orthorhombic CuIn₂Pd₅ in Pbam, substitutional Ag impurity at the Cu site (Ag(Cu)), sublattice concentration 1/4; GGA-PBEsol; substitution energy 0.09 eV